DFT results

| crystal | symmetry | case | functional | remark | result |
|---|---|---|---|---|---|
| NiPSe3 | C2/m | biaxially strained by +3.6% in the (001) plane, cell otherwise fixed | optB86b-vdW | not the ground state | net magnetic moment μ 0.34 μB/atom |
| CsY2TlTe4 | P-6m2 | - | DFT-PBEsol | - | formation enthalpy -1.21 eV per atom |